Calculated properties

Task: estimate the DFT (r2SCAN) result for Ge₃N₄ (trigermanium tetranitride) (P6₃/m, hexagonal) (β-Si₃N₄ type, [0001] tension, other stress components relaxed).
Answer: length of the most stretched Ge–N bond at 12.5% tensile strain 1.949 Å, length of the most stretched Ge–N bond at 15% tensile strain 1.972 Å, length of the most stretched Ge–N bond at 17.5% tensile strain 1.995 Å, length of the most stretched Ge–N bond at 20% tensile strain 2.014 Å, length of the most stretched Ge–N bond at 22.5% tensile strain 2.034 Å and length of the most stretched Ge–N bond at 25% tensile strain 2.055 Å